Simulation summary

## In3S4 in Fd-3m, compare: mixture
DFT (LDA) results
band gap calculated within the local density approximation: 0.00 eV

## beta-WC
DFT (r2SCAN) results
ΔHf: 0.32 eV atom⁻¹
experiment: WC (α, P-6m2): formation enthalpy -9.67 kcal/mol (298.15 K)

## Li5GeP3 in Imm2
DFT (r2SCAN) results
theoretical density: 2.25 g/cm3
E_compound − E_competing phases: 16 meV atom⁻¹
energy of cohesion: 3.09 eV atom⁻¹
experiment: Li5GeP3 (CaF2 type, Fm-3m): density 2.18 g/cm³ (X-ray density)

## Pt2AuIn3Sn3 in P3m1
r²SCAN+rVV10 results
modulus of elasticity in shear: 30 GPa
E: 81 GPa

## Sr2MgH4F2 in I4/mmm
DFT (r2SCAN) results
electronic part of the relative permittivity at the r²SCAN level: 3.14

## La3YSb4Te4 in Cm
r²SCAN+rVV10 results
magnetization M: 0.00 Bohr magnetons per atom

## Ni2In2O7 in Fd-3m, (111) surface, no spin
r²SCAN+U results
remark: may be polar
surface formation energy: 1.62 J/m^2

## triclinic RhBi2
DFT (r2SCAN) results
electrical resistivity at 300 K: 59.6 uOhm cm

## Ca3Hg3Sb4 in P21/m
DFT (r2SCAN) results
mean atomic volume: 29.6 A^3/atom

## low-temperature monoclinic BaBiO3 in P21/c
hybrid DFT (HSE06) results
computed smallest direct gap: 1.79 eV

## MgNiZn in Cmcm
r²SCAN, Reuss's bound at 300 K results
Reuss bulk modulus KR at 300 K (r2SCAN): 88.3 GPa

## Li5MgHf18N24 in P-3m1
DFT-PBEsol results
computed band gap Eg: 0.00 eV

## NiS in Pm-3m
DFT (r2SCAN) results
ΔHf: -0.39 eV atom⁻¹
experiment: NiS (α): formation enthalpy -82 kJ/mol

## CsZnInAs2 in C2/m
HSE06+D3 results
computed band gap Eg: 0.86 eV

## KSbS2 in C2/c
r²SCAN+rVV10 results
magnetization M: 0.00 Bohr magnetons per atom

## Ba2HfS4 in I4/mmm
r²SCAN+rVV10 results
maximum acousto-optical figure of merit n⁶p²/(ρv³) for longitudinal sound waves: 23.83 10⁻¹⁵ s³/kg
maximum n⁷p²/(ρv) for Brillouin scattering: 786.9 10⁻⁹ m² s/kg
mean refractive index change per unit pressure: 14.58 10⁻³ per GPa
maximum stress-optic coefficient: 15 per TPa

## In4Ta4MoSe10 in P-3m1
rev-vdW-DF2 results
ΔHf: -0.61 eV atom⁻¹

## Cs2HgZn2SiTe6(102) surface in C2/c
r²SCAN+rVV10 results
remark: perhaps lowered by a distortion
surface formation energy: 0.32 J/m^2

## Cs2RbTaO4 in R-3
PBE0 results
static dielectric constant κ: 7.8

## Tl3LaIn6Sn6Te18 in R32
r²SCAN+rVV10 results
theoretical density: 5.97 g/cm3
E_compound − E_competing phases: 98 meV atom⁻¹
energy of cohesion: 3.14 eV atom⁻¹

## Na2AuP in P63/mmc
hybrid DFT (HSE06) results
magnetization M: 0.00 Bohr magnetons per atom

## La4SbO3SeF in P2
DFT (r2SCAN) results
computed smallest direct gap: 1.78 eV

## Ga5Si2As5 in P-421c
r²SCANh results
computed smallest direct gap: 1.82 eV
computed band gap with SOC: 1.58 eV
theoretical density: 4.69 g/cm3
E_compound − E_competing phases: 110 meV atom⁻¹

## CoB in Cmcm
DFT (r2SCAN) results
remark: the magnetic order is undecided
magnetization M: 0.00 Bohr magnetons per atom

## K3NaBaW3O12 in Ia-3
DFT (r2SCAN) results
computed band gap Eg: 5.26 eV

## SnGeSeS in Pmc21
hybrid DFT (HSE06) results
computed band gap Eg: 1.35 eV

## NiO2 in C2/m
DFT (r2SCAN) results
mean atomic volume: 8.8 A^3/atom

## Ga2O3 in Ia-3, temperature: 300, bands: hse06, carriers: electrons, doping: 19
strained cells' levels (r²SCAN, without spin-orbit coupling) results
conduction-band deformation potential: 8.5 eV

## TlSr2LaO4 in P4/mmm
DFT (r2SCAN) results
mean atomic volume: 17.6 A^3/atom

## GeSeS in P42mc
vdW-DF-cx results
mean atomic volume: 23.4 A^3/atom

## Li3Ag2Zn4(01-12) surface in P-3m1
DFT (r2SCAN) results
work function Φ: 3.54 eV

## SiB4O8 in C2
DFT (r2SCAN) results
theoretical density: 2.81 g/cm3
E_compound − E_competing phases: 54 meV atom⁻¹
energy of cohesion: 6.61 eV atom⁻¹